Calculated properties

When neutral interstitial Li (Li_{i}) in Na2Te in Fm-3m, No. 225 (24-atom cell) is calculated with PBEsol, the displacement d_max of the most displaced host atom is 2.923 Å.